Computed values

triclinic HgAtF (P-1) by r²SCAN+rVV10 → mean Hg Bader volume 24.3 Å3, mean At Bader volume 48.0 Å3, mean F Bader volume 15.1 Å3
AgNi2Te3 (P-3m1) by hybrid DFT (HSE06) → computed bandgap energy 0.00 eV
BaAg2In3 (Cmcm) by DFT (r2SCAN) → volume 26.2 A^3/atom
monoclinic Rb2Cu2AuBr6 (C2/m) by r²SCAN+rVV10 → mean Rb Bader volume 29.6 Å3, mean Cu Bader volume 15.9 Å3, mean Au Bader volume 24.2 Å3, mean Br Bader volume 35.8 Å3
rhombohedral Pd12Cu6Te (R-3) by DFT (r2SCAN) → ρλ figure of merit along the worst transport axis 16.9 ×10⁻¹⁶ Ω m²
rhombohedral BaZn3V2O8(OH)2 (R-3m) by DFT (r2SCAN) → Ba 5p PDOS per atom integrated over occupied states 5.9, Ba 5p-band center vs. VBM (occupied states) -10.93 eV, Zn 3d PDOS per atom integrated over occupied states 9.9, Zn 3d-band center vs. VBM (occupied states) -4.30 eV, V 3d PDOS per atom integrated over occupied states 3.0, V 3d-band center vs. VBM (occupied states) -3.33 eV
monoclinic RbK2InBr4 (P2/m) by r²SCAN+rVV10 → stiffness matrix element C11 27.7 GPa, stiffness matrix element C12 10.1 GPa, stiffness matrix element C13 15.9 GPa, stiffness matrix element C22 27.9 GPa, stiffness matrix element C23 15.8 GPa, stiffness matrix element C33 23.9 GPa
tetragonal LiCeSbO (P4/nmm) by DFT (r2SCAN) → volume 20.4 A^3/atom
tetragonal CoAs2O4 (P42/m) by hybrid DFT (HSE06) → largest absolute integrated magnetization in any Co atomic sphere 2.61 Bohr magnetons
La2Cu4Al5 (Fmmm) by DFT (r2SCAN) → spectral width of the hyperbolic regime 0.00 eV, average interband ε₂ between 800 and 2500 nm 35
RbPbVO4 (P21/m) by hybrid DFT (HSE06) → computed direct band gap 4.90 eV, computed band gap including spin-orbit coupling 4.54 eV, computed min. direct gap (incl. SOC) 4.65 eV
rhombohedral SrSnO3 (R-3c) by hybrid DFT (HSE06) → computed bandgap energy 3.48 eV [measured: SrSnO3 (Pnma): band gap = 4.0 eV (approximate value)]
monoclinic NaTlTiO3 (C2/c) by r²SCAN + spin-orbit coupling → spin splitting of the valence band 0.00 meV, coefficient α of the SOC-induced valence-band spin splitting 0.00 eV Å, SOC-induced conduction-band spin splitting 0.00 meV, k-linear conduction-band spin-splitting coefficient 0.00 eV Å
Sc3ZrSi8 (Pmm2) by DFT (r2SCAN) → volume 16.8 A^3/atom
tetragonal Pd7SnP2 (I4/mmm) by DFT (r2SCAN) → shortest Pd–P bond length 2.39 Å, shortest Pd–Sn bond length 2.82 Å
orthorhombic SrLa3Se4 (Cmmm) by r²SCAN+rVV10 → CIE L* 53, a* coordinate in CIELAB color space -9, CIELAB b* 31, metric chroma C*_ab 32